Simulation summary

DFT (r2SCAN) run on gallium zinc oxide (amorphous, 1 Ga per 5 Zn), Zn atom (bonded to 5 O; 3.45 Å from the defect) at an O vacancy holding two H (charge 0; as two H on metals; the missing O was bonded to 1 Ga and 3 Zn; nearest metals Ga at 1.6 Å, Zn at 2.1 Å, Zn at 2.2 Å, Zn at 3.0 Å and Zn at 3.5 Å) (remark: such values missed their lab check; a learned potential made the glass; includes a lasting rearrangement of the glass) finished: ⁶⁷Zn NQCC (C_Q) = -9.9 MHz, EFG tensor asymmetry = 0.89
DFT (r2SCAN) run on indium zinc oxide (amorphous, 1 In per 5 Zn), Zn atom (bonded to 4 O; 3.36 Å from the defect) at interstitial H (charge -1; as H on metal; nearest metals Zn at 1.7 Å, Zn at 1.7 Å, Zn at 1.9 Å, Zn at 3.1 Å and Zn at 3.2 Å) (remark: such values missed their lab check; a learned potential made the glass; usually not the lowest form at this charge) finished: ⁶⁷Zn NQCC (C_Q) = 32.4 MHz, EFG tensor asymmetry = 0.37
r²SCAN with semicore states run on gallium zinc oxide (amorphous, 1 Ga per 1 Zn), Zn atom (bonded to 4 O at 1.92 to 2.01 Å), defect-free, quenched sample 6 (remark: such values missed their lab check; a learned potential made the glass) finished: ⁶⁷Zn NQCC (C_Q) = -15.1 MHz
HSE06 on r²SCAN geometries run on amorphous 1:3:6 indium-gallium-zinc oxide, Zn atom (bonded to 4 O; to 5 O without the defect; 2.61 Å from the defect) at an O vacancy (charge 0; the missing O was bonded to 1 Ga and 3 Zn; nearest metals Zn at 1.5 Å, Ga at 2.2 Å, Zn at 2.4 Å, Zn at 2.6 Å and Ga at 3.1 Å) (remark: such values missed their lab check; a learned potential made the glass; it may ionize in a larger cell) finished: ⁶⁷Zn NQCC (C_Q) = 30.4 MHz
r²SCAN with semicore states run on amorphous In-Zn oxide (In:Zn = 1:3), Zn atom (bonded to 4 O at 1.93 to 2.10 Å), defect-free, quenched sample 7 (remark: such values missed their lab check; a learned potential made the glass) finished: ⁶⁷Zn NQCC (C_Q) = -22.9 MHz
LAK on r²SCAN geometries run on amorphous Ga-Zn oxide (Ga:Zn = 1:2), Zn atom (bonded to 4 O; 2.86 Å from the defect) at interstitial H (charge -1; as H on metal; nearest metals Ga at 1.6 Å, Zn at 2.9 Å, Zn at 3.1 Å, Ga at 3.2 Å and Zn at 3.4 Å) (remark: such values missed their lab check; a learned potential made the glass; usually not the lowest form at this charge) finished: ⁶⁷Zn NQCC (C_Q) = 23.0 MHz
LAK on r²SCAN geometries run on amorphous 1:1:2 indium-gallium-zinc oxide, Zn atom (bonded to 4 O; 3.94 Å from the defect) at an O vacancy (charge 0; the missing O was bonded to 2 In and 1 Ga; nearest metals Ga at 1.5 Å, In at 1.7 Å, In at 2.2 Å, Ga at 3.3 Å and Ga at 3.5 Å) (remark: such values missed their lab check; a learned potential made the glass) finished: ⁶⁷Zn NQCC (C_Q) = 19.7 MHz
LAK on r²SCAN geometries run on amorphous 2:1:3 indium-gallium-zinc oxide, Zn atom (bonded to 4 O; 3.89 Å from the defect) at an O vacancy (charge +2; the missing O was bonded to 3 In and 1 Zn; nearest metals In at 2.1 Å, In at 2.4 Å, In at 2.7 Å, Zn at 2.8 Å and Zn at 3.4 Å) (remark: such values missed their lab check; a learned potential made the glass; includes a lasting rearrangement of the glass) finished: ⁶⁷Zn NQCC (C_Q) = 22.4 MHz
r²SCAN with semicore states run on indium zinc oxide (amorphous, 2 In per 1 Zn), Zn atom (bonded to 5 O at 1.97 to 2.19 Å), defect-free, quenched sample 5 (remark: such values missed their lab check; a learned potential made the glass; the sign means little, as η is near 1) finished: ⁶⁷Zn NQCC (C_Q) = 15.0 MHz
HSE06 on r²SCAN geometries run on gallium zinc oxide (amorphous, 2 Ga per 1 Zn), Zn atom (bonded to 6 O; 3.59 Å from the defect) at interstitial H (charge -1; as a hydroxyl; nearest metals Ga at 2.4 Å, Ga at 2.6 Å, Ga at 2.8 Å, Ga at 2.9 Å and Ga at 3.1 Å) (remark: such values missed their lab check; a learned potential made the glass; metals trap two of the electrons) finished: ⁶⁷Zn NQCC (C_Q) = -15.0 MHz
DFT (r2SCAN) run on amorphous In-Ga-Zn oxide (In:Ga:Zn = 5:1:6), Zn atom (bonded to 5 O; 2.74 Å from the defect) at an O vacancy holding two H (charge +2; as one H on metal and a hydroxyl; the missing O was bonded to 1 In and 2 Zn; nearest metals Zn at 1.9 Å, Zn at 2.0 Å, In at 2.2 Å, Zn at 2.7 Å and Zn at 3.1 Å) (remark: such values missed their lab check; a learned potential made the glass; the sign means little, as η is near 1) finished: ⁶⁷Zn NQCC (C_Q) = 24.3 MHz, EFG tensor asymmetry = 0.98